Simulation summary

2H-MoTe2 (P63/mmc) substitutionally doped with hafnium to 5.4×10²⁰ cm⁻³ (4.17% of the molybdenum sites), bulk layered crystal, periodic array of neutral dopants, at the undoped r2SCAN+rVV10 lattice, site symmetry mm2, no spin-orbit coupling | TASK on r2SCAN+rVV10 geometries (remark: not checked against measurements; another form is close in energy, and other methods may prefer it) | shift on doping of the fourth-lowest level into which the valence band edge splits (minority spin): 0.358 eV | spectral weight of the fourth-lowest level into which the valence band edge splits (minority spin): 32 %
Zn2SnO4 (P4122) with Ta on 6.25% of the Zn sites (1.5×10²¹ cm⁻³), periodic array of neutral dopants, site beside 6 O, at the undoped r2SCAN lattice, site symmetry 1, no spin-orbit coupling | DFT (r2SCAN) (remark: not checked against measurements; its carriers are neither clearly free nor bound) | shift on doping of the fourth-lowest level into which the valence band edge splits (majority spin): 0.000 eV | spectral weight of the fourth-lowest level into which the valence band edge splits (majority spin): 32 %
SiGe (F-43m) with O on 6.25% of the Si sites (1.5×10²¹ cm⁻³), ordered alloy, periodic array of neutral dopants, at the undoped r2SCAN lattice, site symmetry mm2, no spin-orbit coupling | TASK on r2SCAN geometries (remark: not checked against measurements; the host is distorted throughout the cell; another form is close in energy, and other methods may prefer it) | shift on doping of the fourth-lowest level into which the valence band edge splits: 0.866 eV | spectral weight of the fourth-lowest level into which the valence band edge splits: 15 %